Computed values

crystal & system & functional & remark & result \\
\hline
H$_{2}$S on clean RuO$_{2}$(110) & coverage 0.85 × 10¹⁴ cm⁻², molecular state & RPBE & the slab's magnetism is unchecked; at best metastable, as a reacted form is lower in r2SCAN+rVV10 & shortest S-Ru bond length between adsorbate and surface 2.50 Å \\
BuSH adsorbed on bare Ru(0001) & coverage 0.99 × 10¹⁴ cm⁻², molecular state & r²SCAN+rVV10 & at best metastable, as a reacted form is lower in r2SCAN+rVV10 & shortest S-Ru bond length between adsorbate and surface 2.30 Å; largest Δd(S-C) on adsorption 0.029 Å; largest Δd(S-H) on adsorption 0.018 Å \\